When PdSeS (space group Pca21, No. 29) is calculated with LDA (remark: doubtful), the density of states within about 0.4 eV of the Fermi energy is 0.201 states/eV per atom.
We ran rev-vdW-DF2 on Al substituting for Ge in WGeSi (space group I4mm) (20% Al) (remark: doubtful: the average over energy may be far from the value at the Fermi level itself, and can even change the other way) and found that its density of states within about 0.4 eV of the Fermi energy is 0.229 states/eV per atom.
When a substitutional Fe impurity at the Co site (Fe_{Co}) in PtCoO2 (space group R-3m, No. 166) (under -2.25% of biaxial strain in the (0001) plane (on the ordered crystal's own axes), 14.3% Fe) is calculated with PBE, the density of states within about 0.4 eV of the Fermi energy is 0.348 states/eV per atom, the DOS spin polarization near EF is -31.98 %, the net spin magnetic moment per cell is 0.673 Bohr magnetons and the largest single-site spin moment (m_max) is 0.698 Bohr magnetons.
We ran PBEsol on BaHg (space group Pm-3m, No. 221) and found that its density of states within about 0.4 eV of the Fermi energy is 0.679 states/eV per atom.